DFT results

Within RPBE, a single Sn adatom at a close-packed step of fcc Co(100) is found to have a d(Co)_min at the bottom of the step of 2.66 Å, a Bader net atomic charge at the bottom of the step of 0.20 e and an absolute Hirshfeld spin moment at the foot of the step of 0.15 μ_B.